| Formula | Space group | System | Method | Remark | Result |
|---|---|---|---|---|---|
| Y3Au5 | P-62m, #189 | - | DFT (PBEsol) | - | elastic constant C33 130.9 GPa; elastic constant C44 37.98 GPa; Poisson's ratio (Hill average) 0.345; longitudinal speed of sound in a polycrystal 3.557 km/s; transverse speed of sound in a polycrystal 1.730 km/s; elastic Debye temperature 208.3 K |
| TaCuZn2 | - | (110) surface slab, approximately 8 Å thick | rMS-RPBEl | - | work function 4.21 eV |
| RuCo2Ni2Al5 | P4mm, #99 | (110)-oriented surface, 8.2 Å thick film | DFT (PBEsol) | - | work function 4.89 eV |
| MnFeBr4 | R-3m, #166 | Te incorporated on the Br sublattice (TeBr) (next to 3 Mn), 1/16 substitution | r2SCAN meta-GGA | doubtful: it includes the strain energy of another functional's geometry | substitution energy 1.93 eV |
| WPd2Ag | P4/mmm | Au substituting for Ag, 25% Au | PBEsol+DMFT | - | largest lasting moment of a d shell in the paramagnet 0.023 μB; largest instantaneous moment of a d shell 0.764 μB |
| LiO | P-6m2, #187 | (11-20)-oriented surface, 4.7 Å thick film | DFT (PBEsol) | - | surface energy 1.02 J/m2 |
| Sc2SbS | Pmmn, #59 | - | PET-OMAD-S (machine-learned potential) | - | volume 21.1 Å³/atom |
| pyrite PtN2 | - | Mn incorporated on the Pt sublattice (MnPt), 25% Mn doping | mBJ | - | net spin moment of the cell 3 μB; largest spin moment on one atom 2.828 μB |